Calculated properties

With LC-ωPBE-D3(BJ)/SMD//B3LYP-D4, we obtain for aqueous-phase Si–N bond rupture by the F⁻ ion at a corner Si(NH₂)-NH linkage (silicon nitride modelled as a Si₄(NH)₆ cage with H on its other corners) (3 further explicit waters, etchant at 1 mol/L, associative path) (remark: this method missed its lab check; ωB97M-V's Si-N barriers are far below those from measured etch rates) a Gibbs energy barrier at 25 °C (largest rise from the reactants or any minimum reached first) of 57.1 kJ/mol and a log10 of the Eyring rate per bond in s⁻¹ (25 °C, 1 mol/L of etchant) of 2.8.

Calculations on magnesium-doped o-HfO₂ (Pbcn), dopant content 3.12% of cation sites, compensating oxygen-vacancy content 1.56% of oxygen sites (clamped to the polar phase's (111) plane at +3% biaxial strain, in its own lowest orientation, one quasi-random Hf31MgO63 cell) with r²SCAN+rVV10 yield a mean Bader charge of Mg of 1.76 e, a mean Bader charge of Hf of 2.74 e and a mean Bader charge of O of -1.37 e.

Calculations on heavily doped GaAs (F-43m) with 3.12% substitution of As by C ([C] = 6.9×10²⁰ cm⁻³) (periodic array of neutral dopants, at the undoped r2SCAN lattice, no spin-orbit coupling) with LAK on r²SCAN geometries (remark: the same calculation in HSE06 missed its lab check) yield a rise of the absorption edge of 0.193 eV, an optical effective mass of the holes of 0.437 m_e and a unscreened plasma energy of 1.47 eV.

With HSE06 + Boltzmann transport with a constant mean free path, we obtain for TaSn2 (Fddd) (r2SCAN structure, axes a < b < c) (remark: the same calculation in r2SCAN missed its lab check) an apparent carrier density from the size of the mean Hall coefficient at 295 K of 10.2 ×10²² cm⁻³ and a Hall mobility at 295 K per nm of mean free path of 0.324 cm²/(V s).

Calculations on Al₀.₇₅Sc₀.₂₅N in the flat-layer P6_3/mmc-type hexagonal structure (planarity imposed), 12.5% of cation sites occupied by Y (stress-free, one quasi-random Al30Sc12Y6N48 cell) with DFT (PBEsol) (remark: not checked against measurements) yield an energy relative to the wurtzite phase of 76.8 meV per formula unit.

With DFT (r2SCAN), we obtain for an O atom (bonded to 1 In and 2 Ga; 3.80 Å from the defect) at an O vacancy holding one H (charge +1; as H on metal; the missing O was bonded to 3 In and 1 Ga; nearest metals In at 2.1 Å, Ga at 2.2 Å, In at 2.3 Å, In at 2.7 Å and Zn at 3.0 Å) in a-In–Ga–Zn–O with cation ratio In:Ga:Zn = 4:1:1 (remark: not checked against measurements; a learned potential made the glass; without the cell's charged background, about 0.2 eV higher per unit of positive charge; with the core hole its sign may differ) an initial-state O 1s binding-energy shift (relative to its element's mean in the defect-free film) of 0.35 eV and an initial-state O 1s binding-energy shift (relative to the same atom without the defect) of -0.02 eV.

With r²SCAN+rVV10, we obtain for wurtzite GaN with Ca on 8.33% of the cation sites and Zr on 8.33% of the cation sites (stress-free, one quasi-random Ga40Ca4Zr4N48 cell) an effective coordination number of N of 3.8 and a mean bond length of N of 1.970 Å.

With r²SCAN on r²SCAN+rVV10 geometries, we obtain for one H2 molecule in compacted amorphous SiO₂ (at one cell's bottleneck, in a ring of 6 Si and 6 O atoms, centred 1.82 Å from the nearest atom of the undisturbed glass, closest contact H to O 2.25 Å) (remark: not checked against measurements; the glass is a bond-switching model) a barrier to permeation (highest point of the easiest path through the glass, relative to the free gas) of 0.80 eV and a barrier to diffusion (highest point of the easiest path through the glass, relative to the lowest site) of 0.79 eV.

Calculations on the SiF₃-NHSiH₃ + H₂SO₄ reaction in water (Si–N bond breaking, silicon nitride cluster model) (3 further explicit waters, etchant at 1 mol/L, its parts already together, associative path) with ωB97M-V/SMD//B3LYP-D4 (remark: this method missed its lab check) yield a Gibbs energy of the reactant complex relative to the separated reactants (25 °C) of 31.2 kJ/mol, a Gibbs energy of the first transition state relative to the separated reactants (Si-O forms, 25 °C) of 40.6 kJ/mol, a Gibbs energy of the first intermediate relative to the separated reactants (adduct, 25 °C) of 30.5 kJ/mol, a Gibbs energy of the second transition state relative to the separated reactants (H transfer, 25 °C) of 36.1 kJ/mol, a Gibbs energy of the second intermediate relative to the separated reactants (adduct, 25 °C) of -0.3 kJ/mol and a Gibbs energy of the product complex relative to the separated reactants (25 °C) of -34.3 kJ/mol.

With harmonic transition-state theory on optB88-vdW//rev-vdW-DF2, we obtain for the reaction CNH* → CN* + H* on Ni(111) (remark: the same calculation in rev-vdW-DF2 missed its lab check on barriers) a log10 of the forward rate constant in s⁻¹ (200 °C) of 2.7, a log10 of the forward rate constant in s⁻¹ (300 °C) of 4.4, a log10 of the forward rate constant in s⁻¹ (400 °C) of 5.7 and a log10 of the backward rate constant in s⁻¹ (300 °C, per site at unit coverages) of 5.2.

With DFT (r2SCAN), we obtain for an unsupported (001) film with a thickness of 1.18 nm, made of NbAs (niobium arsenide) (#109) (8 atomic layers, unlike faces with the top one Nb-terminated, with 8.3 F atoms/nm² adsorbed in an ordered layer on the top face, 300 K, current along the more conductive in-plane <100> axis) (remark: not checked against measurements; for the clean film: magnetic here, unlike the bulk, perhaps spuriously) a ratio to the clean film's ballistic conductance (along the same crystal direction) of 1.70.

Calculations on a surface N atom (bonded to 2 Si, and to Hf of the adsorbate; 1.5 Å below the adsorbate-free surface's top heavy atom) beside the adsorbed product of the step Hf-N-H* + BCl3 → Hf-N-BCl2* + HCl (earlier: HfCl4 binds at N-H and loses Cl as HCl, then NH3 replaces the grafted group's Cl with NH2, releasing HCl (three times)) on β-Si3N4(0001) with 6.0 NH2 and 6.0 NH per nm² (coverage 0.67 per nm²) with PBEsol ΔSCF on r²SCAN+rVV10 geometries (remark: its lab check passed, but had no case like this; the product may have lower forms) yield a core-level N 1s binding energy (from the vacuum level of the adsorbate-free surface, calibrated to one measured line) of 399.68 eV and a core-level N 1s binding-energy shift (relative to the substrate's own line) of -0.87 eV.

With PBE0-D3(BJ), we obtain for gaseous VCp2 a dipole moment of 0.00 D, a HOMO energy of -5.40 eV, a calculated HOMO-LUMO gap of 4.85 eV, a zero-point energy of 442.9 kJ/mol, a standard entropy at 298 K of 387 J/(mol K) and a harmonic wavenumber of the strongest infrared band of 800 cm-1.

With scalar-relativistic r²SCAN, we obtain for an isolated pair of neutral Co and W atoms (lowest electronic state found) an energy of the next electron configuration found above the lowest (1.5 Å apart) of 0.66 eV, an energy of the next electron configuration found above the lowest (1.6 Å apart) of 0.67 eV, an energy of the next electron configuration found above the lowest (1.8 Å apart) of 0.51 eV and an energy of the next electron configuration found above the lowest (2 Å apart) of 0.05 eV.

Calculations on an ordered monolayer of the phosphonic acid C10H6F17O3P (R-PO(OH)2 → RPO3H* + ½ H2, R = 1H,1H,2H,2H-perfluorodecyl) on adsorbate-free W(110) surface with BEEF-vdW on rev-vdW-DF2 geometries (remark: this kind of calculation missed its lab check) yield a packing density with the lowest energy per molecule (out of 2.36, 2.83 and 3.54) of 3.54 molecules/nm².

With r²SCAN+rVV10, we obtain for the reaction O-H* + TiCl4 → O-TiCl3* + HCl (first ligand exchange) on hydroxylated monoclinic ZrO2(-111), with 4.5 bridging OH per nm² (1.33 nm² cell) a length of the new Ti-O bond in the product of 1.70 Å.